Calculated properties

formula  symmetry  system  method  remark  result  measured
wurtzite magnesium telluride  P6_3mc  (0001)-plane biaxial strain: -1%  PBE  -  lattice parameter a 4.562 Å; lattice constant c 7.563 Å; mass density 3.701 g cm⁻³; avg. NN distance rNN 2.804 Å; minimum first-shell coordination distance d_min of Mg 2.804 Å; distance from magnesium to the furthest atom in its first coordination sphere 2.820 Å  unstrained MgTe (wurtzite, P63mc): a = 4.54, c = 7.39 Å (298 K), density = 3.85 g/cm³
cubic antiperovskite Ba3NAs  -  -  PBEsol  -  theoretical energy gap 0.0 eV  -
orthorhombic platinum silicide  -  uniaxial strain ∥ [010]: +2%, transverse dimensions constant  MACE-MPA-0 (machine-learned potential)  -  E_strain 4.553 meV atom⁻¹; uniaxial stress (tension positive) 4.641 GPa  -
monoclinic ordered W0.25Mo0.75O3  Pm  under +5.4% shear between [100] and [001]  HSEsol  -  theoretical smallest direct gap 3.602 eV  -
orthorhombic MgCd2HgSe4  Amm2  -  PBE  without LO-TO splitting  highest-frequency Γ mode without LO–TO splitting 263 cm⁻¹  -
tetragonal Mg2ZrTiO6  I4mm  -  PBEsol  -  effective mass of electrons 0.51 m_e  -
rhombohedral InScZnO4  R3m  uniaxial [11-20] strain of -2%  LDA  -  hole effective mass mh* harmonically averaged over directions 1.758 m_e; E_strain 2.416 meV atom⁻¹; uniaxial stress (tension positive) -3.154 GPa  -
orthorhombic Mg2Zn2SeTe3  Fmm2  -  r²SCAN  -  theoretical energy gap 2.0 eV  -
W2Mo2S3Se5  P3m1  -  GFN1-xTB (tight binding)  -  hole effective mass mh* harmonically averaged over directions 0.839 m_e  -
Ga5AlAs6  P31m  -  PBEsol  -  mass density 5.023 g cm⁻³; avg. NN distance rNN 2.450 Å; lattice parameter a 6.918 Å; lattice constant c 6.583 Å; ⟨d⟩ from the As site to its 4 NNs 2.453 Å  -
rock-salt CaSe  Fm-3m  +2.4% uniaxial strain along [111]  PBEsol  -  static relative permittivity 12  unstrained CaSe (Fm-3m): static permittivity = 7.8
tetragonal WReO6  P4/mmm  P = 9 GPa  PBEsol  -  theoretical energy gap 0.0 eV  -